Calculated properties

An In atom (neighbours O at 2.13, 2.19, 2.20, 2.20 and 2.27 Å; H at 1.94 Å; nearest metal Zn at 3.15 Å; 1.94 Å from the defect) at an O vacancy holding two H (charge +2; as one H on metal and a hydroxyl; the missing O was bonded to 3 In and 1 Ga; nearest metals In at 2.1 Å, In at 2.2 Å, Ga at 2.3 Å, In at 2.4 Å and Ga at 3.4 Å) in InGaZnO4 (amorphous) was studied in LAK ΔSCF on r2SCAN geometries (remark: not checked against measurements; a learned potential made the glass; without the cell's charged background, about 0.2 eV higher per unit of positive charge), where its EB(In 3d) − ⟨EB(In 3d, defect-free film)⟩ equals 0.12 eV.